compound & symmetry & method & Re(ε) at 633 nm & imaginary part of the dielectric constant at a wavelength of 633 nm \\
\hline
ScFe6Ge6 & P6/mmm & DFT (r2SCAN) & 5.5 & 24 \\
orthorhombic As2 C1 Nb4 & Pbam & DFT (r2SCAN) & 1.8 & 22 \\
tetragonal C2 Co1 Mn1 Y1 & I$\bar{4}$m2 & DFT (r2SCAN) & 1.1 & 17 \\
orthorhombic Ge3 Pt1 Sr2 & Fmmm & DFT (r2SCAN) & 5.6 & 12 \\
tetragonal Ag1 Ga14 Mg1 & P4/mmm & DFT (r2SCAN) & -55 & 21 \\
tetragonal Ag3 Ca2 Y1 & P4/mmm & DFT (r2SCAN) & -4.6 & 6.6 \\
tetragonal Hf1 P1 Rh5 & P4/mmm & DFT (r2SCAN) & 5.4 & 18 \\
monoclinic Pt1 Rh3 Sn4 & Pm & DFT (r2SCAN) & -2.7 & 19 \\
hexagonal Ga3 Nb2 Rh1 & P6$_{3}$/mmc & DFT (r2SCAN) & 2.8 & 20 \\
CoIr2Ge4 & C2/m & DFT (r2SCAN) & 8.5 & 16 \\
tetragonal Mg5 Pd1 Rh4 & P4/mmm & DFT (r2SCAN) & -7.9 & 15 \\
monoclinic S2 Sb1 Te3 Y6 & C2/m & r2SCAN+rVV10 & -0.21 & 7.1 \\